{"formula": "HfZrTaS6", "sg": "Cm", "case": "2D form, thickness of 2 layers", "xc": "PBE+D3(BJ)", "cleavage energy E_cl [J/m2]": 0.48}
{"formula": "B2 TiOs", "case": "Pt_{Os} defect, 1 out of 16", "xc": "DFT-PBEsol", "a-axis length [Å]": 3.063, "mean distance between the dopant and its 8 nearest neighbours [Å]": 2.690, "relative change in volume per atom [%]": 0.291}